First-principles data

Crystal & Space group & Method & Remark & Energy of mixing from RuSi and RuZr in the Pm-3m structure [meV/atom] \\
\hline
Ru3Zr2Si & P-3m1, No. 164 & WC & doubtful: it includes the strain energy of another functional's geometry & -22.88 \\